We ran GGA-PBEsol on CoPd2K2S4 (Fmmm) and found that its volume is 22.1 Å³/atom.